Calculated properties

Cs2Ni3S4 [P63/mmc], temperature: 600, bands: hse06, doping: 21
functional: Boltzmann transport at a constant relaxation time (r2SCAN's bands fitted to HSE06's, with spin-orbit coupling)
p-type Seebeck coefficient S (CRTA, p = 10²¹ cm⁻³, T = 600 K): 109 μV/K
hole conductivity effective mass at p = 10²¹ cm⁻³ and 600 K: 1.58 m0
p-type Fermi surface complexity factor N_v*K* (10²¹ cm⁻³, 600 K): 1.4
maximum p-type power factor at 600 K (τ = 10 fs): 25.1 μW/(cm K²)
maximum p-type power factor along the best axis at 600 K (τ = 10 fs): 37.6 μW/(cm K²)
ratio of the maximum p-type power factor along the best axis to the worst-axis power factor at the same carrier concentration and 600 K: 1000

NaBa2BrO6 [Fm-3m]
functional: r²SCAN
magnetic moment: 0.00 μB per atom

BaSi2B2O8 [P-3]
functional: HSE
theoretical energy band gap: 7.13 eV

BaPd2P2 [I4/mmm]
functional: r2SCAN+rVV10, for the best-conducting or the mean polarisation
remark: above a zero of ε1 at 2.58 eV that is too damped to count
first plasmon energy E_p (best-conducting or mean polarisation): 13.64 eV

Cs2Cu2TiSe4 [P42/mcm]
functional: r2SCAN+rVV10
magnetic moment: 0.00 μB per atom

half-Heusler LuPtSb [F-43m]
functional: r2SCAN+rVV10
density ρ: 12.08 g/cc
energy above the lowest-energy combination of other phases: -207 meV/atom
cohesion energy: 5.80 eV atom⁻¹

MgCo4Ge6 [I-42m]
functional: r²SCAN
root-mean-square Fermi speed ⟨v_F²⟩^(1/2): 4.22 10⁵ m/s

SrTaN2 [R-3m]
functional: r2SCAN, for the best-conducting or the mean polarisation
remark: above a zero of ε1 at 1.88 eV that is too damped to count
first plasmon energy E_p (best-conducting or mean polarisation): 13.88 eV

Er4Mg3Mo [I4/mmm]
functional: r²SCAN
remark: 4f moments left out
largest atomic magnetic moment: 1.77 μ_B
saturation magnetisation μ_0M_s: 0.00 T
magnitude of the spin polarisation P at the Fermi energy: 0.0 %
energy change from FM to the most stable non-FM ordering: -10.8 meV per magnetic atom

K3AuPo2 [R-3c]
functional: r²SCAN
optical permittivity ε_opt: 4.66

CsRuHgAs [Cmce]
functional: r²SCAN
theoretical energy band gap: 0.00 eV

Y3Zn4Te [R-3m]
functional: r²SCAN
magnetic moment: 0.00 μB per atom

CsAgH2 [P4/mmm]
functional: r2SCAN+rVV10
formation energy from the elements: -0.10 eV atom⁻¹

Zr4GaC3 [R-3m]
functional: r²SCAN
density ρ: 6.52 g/cc
cohesion energy: 6.99 eV atom⁻¹
density of states at the Fermi level: 0.202 per eV per atom

Pb2HfTiO6 [I4mm]
functional: r²SCAN
hole effective mass in the heaviest direction: 1.08 m0
splitting between the top two valence bands at the VBM: 0.55 eV
smallest vertical gap to the next band up among states near the conduction band edge: 0.17 eV
smallest energy separation to the next band among states near the valence band maximum: 0.45 eV

lithium hydroxide (LiOH) [P4/nmm]
functional: HSE
theoretical direct gap E_g^dir: 5.82 eV
density ρ: 1.41 g/cc
lab value: density = 1430 kg/m³